Simulation summary

- Ta7Ir (Im-3m): r²SCAN D_calc 17.47 g/cc, mean NN distance 2.824 Å, unit-cell parameter a 6.521 Å, mean distance d_avg of the 8 nearest atoms from the Ir site 2.824 Å